According to r2SCAN meta-GGA, W on Hf's site next to interstitial O in HfZrO4 [Pc] (polar orthorhombic phase, Hf and Zr in alternate (001) planes, charge +2, at a 3-fold site of O, C1 symmetry) has an oxygen–oxygen bond distance in the defect centre of 1.435 Å and a net spin magnetic moment of 0 μB.
At the r2SCAN+rVV10 level, an O atom (bonded to O and 2 Zn of the surface) of adsorbed atomic O on hydroxyl-covered wurtzite-type ZnO(0001) bearing 5.6 bridge-bonded OH groups per square nanometer (surface concentration Γ = 0.92 nm⁻²) (remark: the slab has an unscreened polarization field; a bond of the surface opens) shows a d(O_ads–O_surf) of 1.48 Å, a shortest O–Zn_surf bond distance of 2.04 Å, a length of the longest bond from oxygen to surface zinc of 2.14 Å and a vertical position with respect to the top non-H surface atom prior to adsorption of 0.2 Å.
At the r2SCAN+rVV10 level, an O atom (bonded to O) of intact adsorbed O3 on hydroxylated anatase TiO2(001), with 4.7 terminal OH per nm² (coverage 0.78 per nm²) (remark: the real surface's full reconstruction is left out) shows an internuclear distance of the oxygen-oxygen bond of 1.26 Å and a vertical position with respect to the top non-H surface atom prior to adsorption of 0.8 Å.
At the PBEsol at r2SCAN's lattice level, an oxygen self-interstitial in cubic yttria [Ia$\bar{3}$] (defect charge 0, C1 point symmetry) shows an oxygen–oxygen bond distance in the defect centre of 1.469 Å.
According to HSE06 at r2SCAN's lattice, the germanium-oxygen pair (Ge$_{Zr}$–O$_{i}$) in monoclinic zirconium dioxide [P2$_1$/c] (charge state +2, 3-fold coordinated O site, C1 symmetry) has a shortest O–O bond length at the defect of 1.443 Å and a bond length O–O, 2nd shortest at the defect of 1.454 Å.